Computed values

Sr2GdO4 [Pbam], (100) surface, 12.2 Å film by PBEsol → vacuum work function 5.10 eV